V_In near the Al$_2$O$_3$/In-terminated InP(001) interface, 6.5 Å into the InP from interface 1, the upper cation-terminated (001) face of InP against Al2O3, at a site bonded to 4 P by hybrid DFT (HSE06) (remark: one site in one model; a metastable level; this method missed its lab check) → trap energy E$_T$ − E$_v$ in InP band-edge reference, vertical transition -2 → -3 1.45 eV, reorganisation energy released in charge state -3 after vertical charge transition from -2 0.43 eV, trap energy E$_T$ − E$_v$ in InP band-edge reference, vertical transition -3 → -2 0.76 eV, reorganisation energy released in charge state -2 after vertical charge transition from -3 0.26 eV, ΔQ between the relaxed geometries of charge states -2 and -3 4.6 amu^½ Å